DFT-r2SCAN gives the indium gallium aluminum nitride In4GaAlN6 (Cm, No. 8) a mean electron effective mass of 0.10 electron masses.
DFT (LDA) gives the lead tin titanium oxide Pb3SnTi2O9 (Cm, No. 8) ([010] axis strained uniaxially by -1%) (remark: doubtful: the cell may not be fully relaxed) a mean electron effective mass of 1.20 electron masses.
DFT-r2SCAN predicts that ordered LiCl0.75Br0.25 (C2/m, No. 12) has a mean electron effective mass of 0.47 electron masses.
DFT (LDA) predicts that the lithium silver fluoride Li4AgF5 (R-3m, No. 166) ((0001) in-plane biaxial strain of +2%) has a mean electron effective mass of 1.60 electron masses.
DFT-PBEsol gives a sheet of GeSc2Te4 (+2.4% uniaxial strain along a shortest lattice vector) (remark: doubtful) a mean electron effective mass of 0.38 electron masses.
DFT-r2SCAN predicts that the strontium lead tin oxide SrPbSn2O6 (P4/mmm, No. 123) has a mean electron effective mass of 0.26 electron masses.
WC gives ordered Hf0.25Ti0.75O2 (C2/m, No. 12) ([001] axis strained uniaxially by +1.5%) (remark: doubtful) a mean electron effective mass of 0.91 electron masses.
optB88-vdW gives ordered Mo0.25W0.75S2 (Imm2, No. 44) ((001) in-plane biaxial strain of -1.6%) (remark: doubtful) a mean electron effective mass of 0.51 electron masses.
PBE+D3(BJ) gives ordered AlTe0.5Se0.5 (R3m, No. 160) (remark: doubtful) a mean electron effective mass of 0.40 electron masses.
DFT-PBEsol gives ordered Cd0.8Zn0.2Se (I-4m2, No. 119) ([001] axis strained uniaxially by -0.8%) a mean electron effective mass of 0.06 electron masses.
DFT-PBE predicts that Al2PAs (R3m) (at 2 GPa) has a mean electron effective mass of 0.32 electron masses.
vdW-DF gives B2NP (P-6m2, No. 187) (at 3 GPa) a mean electron effective mass of 0.15 electron masses.